DFT results

FeRu₂Ir in No. 62
functional: DFT-r2SCAN
electrons per atom (filled shells, Fe 3d): 6.6
band centre from the Fermi level (filled shells, Fe 3d): -3.19 eV
electrons per atom (filled shells, Ru 4d): 7.2
band centre from the Fermi level (filled shells, Ru 4d): -3.25 eV
electrons per atom (filled shells, Ir 5d): 7.8
band centre from the Fermi level (filled shells, Ir 5d): -4.07 eV

Sr₂In₃Ga₄Al in No. 115
functional: DFT-r2SCAN
electrons per atom (filled shells, In 5s): 1.0
band centre from the Fermi level (filled shells, In 5s): -6.31 eV
electrons per atom (filled shells, In 5p): 2.3
band centre from the Fermi level (filled shells, In 5p): -3.45 eV
electrons per atom (filled shells, Ga 4s): 1.1
band centre from the Fermi level (filled shells, Ga 4s): -6.55 eV